Simulation summary

We ran LAK + Landauer transport on C at the Σ3(111)[1$\bar{1}$0] coherent twin boundary in fcc Cu (at interstitial sites, 6.02 atoms nm⁻² of solute) (remark: the same calculation in r2SCAN missed its lab check on pure metals' clean boundaries; the solute hardly binds there; the solute's site lies off the boundary plane) and found that its increase in resistance-area product over the clean boundary is 0.523 fΩ m², its AR is 0.550 fΩ m², its electron reflection coefficient R (mean) is 38.0 % and its specific Landauer conductance (per unit area) is 0.6906 ×10¹⁵ S/m². We ran PBEsol + Landauer transport on Mg at the Σ3 (112)[1-10] symmetric tilt grain boundary (coherent twin) in bcc Mo (substituting for Mo, 1.37 solute atoms per nm²) (remark: the same calculation in r2SCAN missed its lab check on pure metals' clean boundaries; the solute hardly binds there; the solute's site lies off the boundary plane; may not be converged) and found that its increase in resistance-area product over the clean boundary is 0.081 fΩ m², its AR is 0.730 fΩ m², its electron reflection coefficient R (mean) is 47.5 % and its specific Landauer conductance (per unit area) is 0.6513 ×10¹⁵ S/m².